Simulation summary

With r2SCAN, we obtain for MoNiP [P4/nmm] a density of 8.36 g/cm³, a cohesive energy of 5.05 eV/atom and a states at Fermi level of 0.611 per eV per atom. In the lab, MoNiP (ordered Fe2P (C22) type, P-62m) shows a density of 8.26 g/cm³ (measured density).